Calculated properties

Calculations on SrHfO₃ in the perovskite structure with 1 H_i and 1 Hf-site In per 8 f.u. (lowest arrangement found, stress-free, space group P1, pseudocubic axes a ≤ b ≤ c, single domain at 0 K and fixed strain) with DFT (PBEsol) (remark: the same calculation in r2SCAN+rVV10 missed its lab check) yield a lowest principal static k-value of 23.6, a principal static dielectric constant ε2 (ε1 ≤ ε2 ≤ ε3) of 26.9 and a largest principal component of the total (electronic + ionic) static dielectric tensor of 32.0. Calculations on rutile TiO2 with 1 In for Ti and 1 Sb for Ti in 16 formula units (lowest arrangement found, stress-free, space group Cm, the ideal rutile cell's axes a ≤ b, single domain at 0 K and fixed strain) with DFT (PBEsol) (remark: the same calculation in r2SCAN+rVV10 missed its lab check; the rutile cell can't hold a distortion that may lower it; a very soft mode makes the permittivity uncertain along one axis; functionals disagree over twofold along one direction; functionals disagree on whether it's polar; the cell is polar, so this may be a frozen ferroelectric's response; undoped rutile TiO2 comes out much too soft) yield a lowest principal static k-value of 134, a principal static dielectric constant ε2 (ε1 ≤ ε2 ≤ ε3) of 372 and a largest principal component of the total (electronic + ionic) static dielectric tensor of 1710. Calculations on Ba-substituted Ruddlesden-Popper Sr₄Ti₃O₁₀ (1 Ba on Sr sites per 2 f.u.) (stress-free, space group Amm2, the ideal Ruddlesden-Popper cell's axes a ≤ b, single domain at 0 K and fixed strain) with r2SCAN+rVV10 with PBEsol's Born charges and ε∞ (remark: this method missed its lab check; a very soft mode makes the permittivity uncertain along one axis; functionals disagree over twofold along one direction) yield a lowest principal static k-value of 39.4, a principal static dielectric constant ε2 (ε1 ≤ ε2 ≤ ε3) of 446 and a largest principal component of the total (electronic + ionic) static dielectric tensor of 510. Calculations on Ruddlesden-Popper Ba4Ti3O10 (stress-free, space group Fmm2, the ideal Ruddlesden-Popper cell's axes a ≤ b, single domain at 0 K and fixed strain) with r2SCAN+rVV10 with PBEsol's Born charges and ε∞ (remark: this method missed its lab check; functionals disagree over twofold along one direction; the cell is polar, so this may be a frozen ferroelectric's response) yield a lowest principal static k-value of 37.5, a principal static dielectric constant ε2 (ε1 ≤ ε2 ≤ ε3) of 37.9 and a largest principal component of the total (electronic + ionic) static dielectric tensor of 60.0. With r2SCAN+rVV10 with PBEsol's Born charges and ε∞, we obtain for perovskite CaTiO₃ with 1 Ti replaced by In and 1 O by F in a supercell of 8 formula units (lowest arrangement found, stress-free, space group P1, pseudocubic axes a ≤ b ≤ c, single domain at 0 K and fixed strain) (remark: this method missed its lab check; functionals disagree on how polar it is; the cell is polar, so this may be a frozen ferroelectric's response; r2SCAN+rVV10 overestimates undoped CaTiO3's permittivity) a lowest principal static k-value of 81.6, a principal static dielectric constant ε2 (ε1 ≤ ε2 ≤ ε3) of 113 and a largest principal component of the total (electronic + ionic) static dielectric tensor of 152. With DFT (PBEsol), we obtain for In-substituted SrZrO₃ perovskite (2 In replacing Zr, 1 O vacancy, 8-f.u. cell) (lowest arrangement found, stress-free, space group Pm, pseudocubic axes a ≤ b ≤ c, single domain at 0 K and fixed strain) (remark: the same calculation in r2SCAN+rVV10 missed its lab check) a lowest principal static k-value of 25.5, a principal static dielectric constant ε2 (ε1 ≤ ε2 ≤ ε3) of 28.9 and a largest principal component of the total (electronic + ionic) static dielectric tensor of 33.7. With r2SCAN+rVV10 with PBEsol's Born charges and ε∞, we obtain for rock-salt MgO with 8 Cd for Mg in 16 formula units (one quasi-random cell, stress-free, space group P1, pseudocubic axes a ≤ b ≤ c, single domain at 0 K and fixed strain) (remark: this method missed its lab check; r2SCAN+rVV10 misses the rise in permittivity seen in real (Be,Mg)O films) a lowest principal static k-value of 19.9, a principal static dielectric constant ε2 (ε1 ≤ ε2 ≤ ε3) of 22.7 and a largest principal component of the total (electronic + ionic) static dielectric tensor of 29.5. With r2SCAN+rVV10 with PBEsol's Born charges and ε∞, we obtain for the 8-formula-unit SrZrO₃ perovskite supercell with 1 Zn substituted for Sr (stress-free, space group Pm, pseudocubic axes a ≤ b ≤ c, single domain at 0 K and fixed strain) (remark: this method missed its lab check; the cell is polar, so this may be a frozen ferroelectric's response) a lowest principal static k-value of 27.5, a principal static dielectric constant ε2 (ε1 ≤ ε2 ≤ ε3) of 30.5 and a largest principal component of the total (electronic + ionic) static dielectric tensor of 33.2. With DFT (PBEsol), we obtain for B1 SrO with 1 substitutional Be on the Sr sublattice per 16-formula-unit supercell (stress-free, space group R3m, pseudocubic axes a ≤ b ≤ c, single domain at 0 K and fixed strain) (remark: the same calculation in r2SCAN+rVV10 missed its lab check) a lowest principal static k-value of 17.0, a principal static dielectric constant ε2 (ε1 ≤ ε2 ≤ ε3) of 17.9 and a largest principal component of the total (electronic + ionic) static dielectric tensor of 17.9. With DFT-LDA, we obtain for PbTiO₃ with the perovskite structure ((110) film at 0% biaxial strain, space group P1, pseudocubic axes a ≤ b, single domain at 0 K and fixed strain) (remark: the same calculation in r2SCAN+rVV10 missed its lab check; the cell is polar, so this may be a frozen ferroelectric's response) a lowest principal static k-value of 36.1, a principal static dielectric constant ε2 (ε1 ≤ ε2 ≤ ε3) of 208 and a largest principal component of the total (electronic + ionic) static dielectric tensor of 540. Calculations on the 8-formula-unit BaTiO₃ perovskite supercell with 1 C substituted for Ti (stress-free, space group R3m, pseudocubic axes a ≤ b ≤ c, single domain at 0 K and fixed strain) with r2SCAN+rVV10 with PBEsol's Born charges and ε∞ (remark: this method missed its lab check; functionals give different forms of the perovskite cell; the cell is polar, so this may be a frozen ferroelectric's response) yield a lowest principal static k-value of 29.2, a principal static dielectric constant ε2 (ε1 ≤ ε2 ≤ ε3) of 49.1 and a largest principal component of the total (electronic + ionic) static dielectric tensor of 49.1.